Calculated properties

underdense amorphous InGaZnO4 of density 4.75 g/cm³, O atom (bonded to 2 In, 1 Ga and 1 Zn at 1.91 to 2.39 Å), defect-free, quenched sample 5 by r2SCAN (remark: such values missed their lab check; a learned potential made the glass) → quadrupole coupling C_Q of ¹⁷O -2.85 MHz, field-gradient asymmetry η 0.78